First-principles data

According to DFT-PBE, the (110) surface of TaRe2 (I4/mmm) (11.1 Å film) has an electron work function of 4.7 eV.
According to DFT-PBE, GaNb4Se8 (No. 216) (remark: doubtful) has a N(E) within ~0.4 eV of EF of 0.474 states/eV per atom.